DFT results

initially unpassivated rhodium (111) surface with chlorine adsorbed to an areal density of 1.3 atoms/nm², 0.75 nm² cell by r2SCAN+rVV10 (remark: its electronic state is in doubt; r2SCAN+rVV10's magnetism here may be an artefact) => number of broken back bonds per cell 0
bare GaAs(110) following oxygen adsorption, 0.7 × 10¹⁴ cm⁻² O added, 1.35 nm² cell by r2SCAN+rVV10 (remark: a rebuilt layer, which a real surface needn't reach) => number of broken back bonds per cell 1